Simulation summary

compound & symmetry & system & theory & result \\
\hline
CdMn$_3$Te$_4$ & P$\bar{3}$m1 & external pressure of 6 GPa & optB86b-vdW & mean atomic volume 21.8 Å³/atom \\
PbGe & F$\bar{4}$3m & - & rev-vdW-DF2 & calculated energy band gap 0.00 eV \\
Ag$_3$CuNi$_2$Sn$_2$ & P$\bar{4}$m2 & biaxial ε$_∥$ = +0.8%, (001) plane & DFT-PBEsol & unit-cell parameter a 4.210 Å; lattice parameter c 6.963 Å; ρ$_{calc}$ 9.983 g/cm^3; average nearest-neighbor distance 2.704 Å; shortest Sn nearest-neighbour distance 2.677 Å; longest Sn–neighbour distance in the first coordination sphere 3.316 Å \\
ordered Cd$_{0.75}$Zn$_{0.25}$Se & P3m1 & biaxial ε$_∥$ = -0.75%, (0001) plane & DFT-PBE & mean atomic volume 27.7 Å³/atom \\
Sr$_2$CoWS$_6$ & Fm$\bar{3}$m & - & PET-OMat-S (machine-learned potential) & mean atomic volume 21.0 Å³/atom \\
ZrW2Mo & P2/m & +4.5% shear strain between [001] and [010] & SCAN & density of states within about 0.2 eV of the Fermi energy 0.777 states/eV per atom; mean magnitude of the group velocity on the Fermi surface 4.894 10⁵ m/s \\
BiRuAl$_2$O$_6$ & R3 & external pressure of 5 GPa & DFT-PBEsol & unit-cell parameter a 5.157 Å; lattice parameter c 13.24 Å; ρ$_{calc}$ 7.512 g/cm^3; average nearest-neighbor distance 1.924 Å \\
V2TaNbO8 & C2/m & -3% biaxial strain in the (100) plane & DFT (LDA) & total magnetic moment per atom 0.27 Bohr magnetons per atom \\